First-principles data

[B3LYP-D4/C-PCM with 12 explicit outer waters] [RuF(H2O)5]⁺ in aqueous solution, singlet with an octahedral ligand arrangement: mean bond length from Ru to F = 2.157 Å, mean bond length from Ru to water = 2.152 Å, number of hydrogen bonds donated to the outer waters = 10, number of hydrogen bonds accepted from the outer waters = 7